[r²SCAN+rVV10] methylated amorphous SiO2 (a model of SiOCH), with 2.8 Si-CH3 and 1.4 OH per nm², inhibitor layer of 1,2,4-triazole (bound by triazole + OH* → C2H2N3* + H2O), 1.45 nm² cell (remark: this method missed its lab check on layers' densities and losses; another form might fill its gaps; one patch of a glass that a learned potential made; the slab may have a lower form; this layer may not form): areal density at saturation (limit: no sites left, or further molecules bound more than 0.6 eV less strongly than the first) = 0.7 molecules per nm²